Simulation summary

Compound & Case & Method & Shortest Sn–S separation, defect charge +4 [Å] & off-centre displacement of the Sn atom at charge +4 [Å] & Shortest Sn–Pb separation, defect charge -2 [Å] & off-centre displacement of the Sn atom at charge -2 [Å] \\
\hline
galena (PbS) & point defect Sn_S & DD-RSH-CAM & 2.55 & 2.13 & 2.96 & 0.01 \\